At the GLLB-SC level, Mg5ZnSe6 (R3) shows an electron effective mass of 0.23 electron masses.
At the DFT-PBEsol level, CeTi (R-3m) shows a density of 7.566 g/cm³, a mean distance to the nearest neighbour of 3.032 Å, a lattice constant a of 3.032 Å and a mean distance from the Ti site to its 12 nearest neighbours of 3.080 Å.
According to MACE-MPA-0 (machine-learned potential), NaLaSn2O6 (Pmm2, #25) (remark: without LO-TO splitting) has a highest zone-center phonon of 725 cm⁻¹.
At the DFT-r2SCAN level, Cu2GaAl2 (P3m1, #156) shows a density of states within about 0.2 eV of the Fermi level of 0.270 states/eV per atom.
According to DFT-PBEsol, B2 AlPd (ε = +1.6% along [110], all other strain components zero) (remark: without LO-TO splitting) has a highest zone-center phonon of 240 cm⁻¹.
At the DFT-PBEsol level, ordered AlP0.25Sb0.75 (Pmm2, #25) shows a density of 3.901 g/cm³, a mean distance to the nearest neighbour of 2.526 Å, a lattice constant a of 4.237 Å, a lattice constant b of 8.492 Å, a lattice constant c of 5.965 Å and a mean distance from the Al site to its 4 nearest neighbours of 2.597 Å.
According to DFT-PBE, Sn2Ge3SiN8 (Pm, #6) (biaxially strained by +2% in the (001) plane) has an energy relative to the unstrained cell of 8.089 meV/atom and a mean in-plane stress, positive in tension of 4.786 GPa.
At the MACE-MPA-0 (machine-learned potential) level, Y2AlCoO6 (P-6m2, #187) (remark: not the ground state) shows an elastic constant C44 of 101.0 GPa.
At the MACE-MPA-0 (machine-learned potential) level, SrAl2TiO6 (P4/mmm, #123) (remark: without LO-TO splitting) shows a highest zone-center phonon of 875 cm⁻¹.
According to DFT-PBE, AuScAg2 (Fm-3m) (on the lattice of AuScZn2) has a lowest optical phonon at the zone centre (negative if imaginary) of 137.1 cm⁻¹.
At the WC level, Ga4NAs3 (Cmmm, #65) (at a pressure of 12 GPa) shows a density of states within about 0.2 eV of the Fermi level of 0.342 states/eV per atom.
At the rev-vdW-DF2 level, HfSn2S6 (C2/m, #12) (at a pressure of 4.5 GPa) shows a volume of 20.9 Å³ per atom.